compound	symmetry	functional	remark	mean density of states in a window of roughly ±0.4 eV centred on E_F [states/eV per atom]
rock-salt LaTe	Fm-3m	DFT-PBEsol	-	0.635
L12 Pd3Pt	-	DFT-PBEsol	doubtful: the average over energy may be far from the value at the Fermi level itself, and can even change the other way	1.573